| crystal | method | remark | result |
|---|---|---|---|
| Mo(110)–ScPO₄(100) (zircon type) interface | r2SCAN+rVV10 with HSE06 band edges | - | Schottky barrier height for electrons 1.92 eV |
| cubic HfN(100) contact on tetragonal BAsO₄(100) | r2SCAN+rVV10 with HSE06 band edges | this method failed a lab check: a barrier's change between two metals on one substrate | Schottky barrier height for electrons 2.17 eV; Schottky barrier height for holes 4.57 eV |
| 3C-Ag(111) contact on tetragonal Sr₄As₂O(001) | r2SCAN+rVV10 with HSE06 band edges | this method failed a lab check: a barrier's change between two metals on one substrate | Schottky barrier height for electrons 0.587 eV; Schottky barrier height for holes 1.16 eV |
| tetragonal MoSi₂(001) contact on wolframite-type InNbO₄(010) | r2SCAN+rVV10 with HSE06 band edges | this method failed a lab check: a barrier's change between two metals on one substrate | Schottky barrier height for electrons 0.623 eV; Schottky barrier height for holes 4.25 eV |
| CoSi2 on CdSe(10-10) | r2SCAN with HSE06 band edges | this method failed a lab check: a barrier's change between two contacts on one III–V crystal; this method failed a lab check: a barrier's change between two nitrides or other such compounds on Si or Ge | Schottky barrier height for electrons -0.00481 eV; Schottky barrier height for holes 1.42 eV |
| body-centered cubic Ta(110) contact on high-temperature BaGeO₃(001), lattice match 2 | r2SCAN+rVV10 with HSE06 band edges | this method failed a lab check: a barrier's change between two metals on one substrate | Schottky barrier height for electrons 0.300 eV; Schottky barrier height for holes 5.21 eV |
| rock-salt NbN(100) contact on orthorhombic SrSi₆N₈(100) | r2SCAN+rVV10 with HSE06 band edges | this method failed a lab check: a barrier's change between two metals on one substrate | Schottky barrier height for electrons 2.31 eV; Schottky barrier height for holes 2.13 eV |
| Nb(110)–MgO(001) (rock salt type) interface | r2SCAN+rVV10 with HSE06 band edges | - | Schottky barrier height for electrons 2.63 eV |